* monoclinic SnCdCl₄ (P2/m): r²SCAN+rVV10 hole effective mass at 11° from the c* axis 0.92 m_e, hole effective mass along [010] 3.6 m_e, hole effective mass at 11 degrees from the crystallographic a direction 6.0 m_e